{"compound": "Au2CuInSn", "space_group": "P3m1", "method": "r²SCAN", "electronic density of states near the Fermi level (within about 0.2 eV) [states/eV per atom]": 0.303}
{"compound": "CrHf3C2N2", "space_group": "P4mm", "system": "+1% (001) biaxial strain", "method": "PBE", "electronic density of states near the Fermi level (within about 0.2 eV) [states/eV per atom]": 0.241, "spin polarization ratio near the Fermi energy [%]": 21.70, "largest atomic spin magnetic moment [Bohr magnetons]": 2.754, "average in-plane normal stress (+ tensile, − compressive) [GPa]": 5.186}
{"compound": "Ga-III", "space_group": "I4/mmm", "method": "WC+SOC", "electronic density of states near the Fermi level (within about 0.2 eV) [states/eV per atom]": 0.371, "average v_F [10⁵ m/s]": 16.42}
{"compound": "YP", "space_group": "Fm-3m", "method": "PBEsol", "electronic density of states near the Fermi level (within about 0.2 eV) [states/eV per atom]": 0.114}
{"compound": "NbMoS4", "space_group": "P-6m2", "method": "r²SCAN", "electronic density of states near the Fermi level (within about 0.2 eV) [states/eV per atom]": 0.415}
{"compound": "1T-NbTe2", "space_group": "P-3m1", "system": "applied [1-100]–[0001] shear of +1.12%", "method": "r²SCAN", "electronic density of states near the Fermi level (within about 0.2 eV) [states/eV per atom]": 0.606, "average v_F [10⁵ m/s]": 4.864}
{"compound": "MoNbTe4", "space_group": "P-6m2", "method": "vdW-DF-cx", "electronic density of states near the Fermi level (within about 0.2 eV) [states/eV per atom]": 0.563}
{"compound": "TlCuO2", "space_group": "P6_3/mmc", "method": "LDA", "remark": "doubtful", "electronic density of states near the Fermi level (within about 0.2 eV) [states/eV per atom]": 0.274}
{"compound": "NbZr2Hf2N5", "space_group": "I4/mmm", "system": "at 10 GPa", "method": "rSCAN", "electronic density of states near the Fermi level (within about 0.2 eV) [states/eV per atom]": 0.287}
{"compound": "CrTi4N5", "space_group": "Immm", "method": "vdW-DF2", "electronic density of states near the Fermi level (within about 0.2 eV) [states/eV per atom]": 0.475, "spin polarization ratio near the Fermi energy [%]": -2.51, "largest atomic spin magnetic moment [Bohr magnetons]": 2.419}
{"compound": "Ni2Pt", "space_group": "P-3m1", "method": "PBEsol", "electronic density of states near the Fermi level (within about 0.2 eV) [states/eV per atom]": 1.567, "average v_F [10⁵ m/s]": 2.894, "spin polarization ratio near the Fermi energy [%]": -76.24, "largest atomic spin magnetic moment [Bohr magnetons]": 0.792}
{"compound": "NiPt3Ge2Si2", "space_group": "Pm", "system": "-3% (001) biaxial strain", "method": "LDA", "electronic density of states near the Fermi level (within about 0.2 eV) [states/eV per atom]": 0.308}